crystal; space group; system; functional; remark; result
Mg3Y2Au4; P-3m1; (10-10) surface plane, 8.2 Å thick; MS0; doubtful: the cells may differ in a second way, such as a distortion that only some of them made, so their differences needn't come from the stated change; mean density of states in a window of roughly ±0.2 eV centred on EF 0.581 states/eV per atom
Hf2Se; -; (0001) slab, around 12 Å in thickness; HSE06 hybrid DFT; -; mean density of states in a window of roughly ±0.2 eV centred on EF 0.996 states/eV per atom
LaYAgZn; P4mm; (110) surface plane, 7.7 Å thick; r2SCAN meta-GGA; doubtful; mean density of states in a window of roughly ±0.2 eV centred on EF 0.856 states/eV per atom
LaSc5Zn4; P4/mmm; -; HSE06 hybrid DFT; -; mean density of states in a window of roughly ±0.2 eV centred on EF 0.635 states/eV per atom
Zr2AlC; R-3m; (11-20) surface, 8.2 Å film; HSEsol; -; mean density of states in a window of roughly ±0.2 eV centred on EF 0.504 states/eV per atom
HfZrBiSb; -; (11-20) slab, thickness ≈ 10 Å, Pb substituted for the outermost Bi; HSE06 hybrid DFT; -; mean density of states in a window of roughly ±0.2 eV centred on EF 0.491 states/eV per atom
ZrAuGa; -; (11-20) slab, thickness ≈ 9 Å, Cu substituted for the outermost Au; DFT (PBEsol); -; mean density of states in a window of roughly ±0.2 eV centred on EF 0.939 states/eV per atom
Pd3ZnIn2; P4/mmm; -; mTASK; -; mean density of states in a window of roughly ±0.2 eV centred on EF 0.308 states/eV per atom
Ca6ZnGa; I4/mmm; (100) surface, 7.8 Å film; DFT (PBEsol); -; mean density of states in a window of roughly ±0.2 eV centred on EF 1.031 states/eV per atom
SrLaAgIn; F-43m; (110) surface plane, 11.0 Å thick; r2SCAN meta-GGA; -; mean density of states in a window of roughly ±0.2 eV centred on EF 0.640 states/eV per atom
Ti4GaC2Se; P-6m2; -; HSE06 hybrid DFT; -; mean density of states in a window of roughly ±0.2 eV centred on EF 0.200 states/eV per atom
SrPtZn; P4/nmm; (100) surface plane, 6.5 Å thick; r2SCAN meta-GGA; -; mean density of states in a window of roughly ±0.2 eV centred on EF 0.261 states/eV per atom
Sr8Ag; I4/mmm; -; DFT (PBEsol); -; mean density of states in a window of roughly ±0.2 eV centred on EF 1.019 states/eV per atom
SrMgAg2Zn2; P-3m1; -; OFR2; -; mean density of states in a window of roughly ±0.2 eV centred on EF 0.417 states/eV per atom
FeIrPt6; I4/mmm; (100) surface plane, 5.8 Å thick; HSE06 hybrid DFT; -; "mean density of states in a window of roughly ±0.2 eV centred on EF 0.574 states/eV per atom; spin polarization near the Fermi level -27.68 %; largest atomic spin magnetic moment 3.795 Bohr magnetons"
Cu2P; -; (111) film, about 12 Å thick, with Ir for the outermost Cu; r2SCAN meta-GGA; -; mean density of states in a window of roughly ±0.2 eV centred on EF 0.501 states/eV per atom
Sc2As; P4/nmm; (100) surface plane, 11.8 Å thick; r2SCAN meta-GGA; -; mean density of states in a window of roughly ±0.2 eV centred on EF 1.014 states/eV per atom
VSn; -; (10-11) slab, around 8 Å in thickness; DFT (PBEsol); -; mean density of states in a window of roughly ±0.2 eV centred on EF 0.897 states/eV per atom
YZrGe; I4/mmm; (100) surface plane, 8.2 Å thick; vdW-DF3-opt1; -; mean density of states in a window of roughly ±0.2 eV centred on EF 1.316 states/eV per atom
Fe2Pd8Au; -; (001) film, about 12 Å thick (on the ordered crystal's own axes), with Pt for the outermost Pd; WC; -; "mean density of states in a window of roughly ±0.2 eV centred on EF 0.734 states/eV per atom; spin polarization near the Fermi level -41.82 %; largest atomic spin magnetic moment 3.502 Bohr magnetons"
Ag4CuS2; R-3m; (0001) surface plane, 21.3 Å thick; r2SCAN meta-GGA; -; mean density of states in a window of roughly ±0.2 eV centred on EF 0.395 states/eV per atom
Nb2Co2In; P4/mbm; (100) surface plane, 14.0 Å thick; HSE06 hybrid DFT; -; mean density of states in a window of roughly ±0.2 eV centred on EF 0.536 states/eV per atom
PdSe2; -; (11-20) slab, around 8 Å in thickness; HISS; -; mean density of states in a window of roughly ±0.2 eV centred on EF 0.318 states/eV per atom
Ca2Au2Zn; P4/mbm; (100) surface plane, 11.0 Å thick; r2SCAN meta-GGA; doubtful; mean density of states in a window of roughly ±0.2 eV centred on EF 0.453 states/eV per atom
Zr2S; P-3m1; (11-20) surface plane, 3.5 Å thick; DFT (PBEsol); -; mean density of states in a window of roughly ±0.2 eV centred on EF 1.755 states/eV per atom
TaTiSi2; -; (11-20) slab, ~7 Å thick ({110} of the parent cubic lattice), outermost Si replaced by Ge; vdW-DF-cx; -; "mean density of states in a window of roughly ±0.2 eV centred on EF 0.799 states/eV per atom; spin polarization near the Fermi level 7.97 %; largest atomic spin magnetic moment 0.196 Bohr magnetons"
HfTaN; P4/nmm; -; HSE06 hybrid DFT; -; mean density of states in a window of roughly ±0.2 eV centred on EF 0.388 states/eV per atom
Ba2Ca3Ag2; C2/m; (110) surface plane, 4.2 Å thick; r2SCAN+SOC; -; mean density of states in a window of roughly ±0.2 eV centred on EF 0.968 states/eV per atom
Pd3As2; Ibam; (010) surface plane, 20.5 Å thick; r2SCAN meta-GGA; -; mean density of states in a window of roughly ±0.2 eV centred on EF 0.349 states/eV per atom
Ti2NbGe2; P4/mbm; (100) surface plane, 10.2 Å thick; DFT-LDA; -; mean density of states in a window of roughly ±0.2 eV centred on EF 0.885 states/eV per atom
Mo4GaGeC2; P-6m2; (11-20) surface plane, 7.7 Å thick; r2SCAN+SOC; -; mean density of states in a window of roughly ±0.2 eV centred on EF 0.554 states/eV per atom
Rh4CuAl5; P4/mmm; (101) surface plane, 11.6 Å thick; HSE06 hybrid DFT; -; mean density of states in a window of roughly ±0.2 eV centred on EF 0.255 states/eV per atom